DFT results

| compound | symmetry | system | theory | result |
|---|---|---|---|---|
| Sn2La4O(100) surface | I4/mmm | 4.8 Å thick layer | HSE12s | calculated band gap Eg 0.00 eV |
| GaIr2Sr2Si | P4mm | As_Si, sublattice concentration 1/4 | r2SCAN+D3(BJ) | density of states within about 0.4 eV of the Fermi energy 0.461 states/eV per atom |
| SrRu2GeAs | I4mm | - | r2SCAN | cell volume per atom 19.2 A^3/atom |
| RuTiP | P31m | - | rev-vdW-DF2 | density of states within about 0.4 eV of the Fermi energy 0.677 states/eV per atom |
| Ga2Ru3La5 | I213 | Al_Ga, sublattice concentration 1/8 | PBEsol | substitutional energy 0.24 eV |
| ordered In0.625Ga0.125Al0.25As | Pm | neutral Va_In (site 3 of 5), supercell size: 32 atoms | r2SCAN | average displacement of first-nearest-neighbor atoms away from the defect site -0.106 Å; largest host-atom relaxation distance 0.332 Å |
| ScTiCu4Al2 | P4/mmm | neutral Cu vacancy, 32-atom cell | HSE06 | density of states within about 0.4 eV of the Fermi energy 0.262 states/eV per atom |
| SnRh3(10-10) surface | P63/mmc | 9.6 Å thick layer | LDA | E_vac − EF 4.93 eV |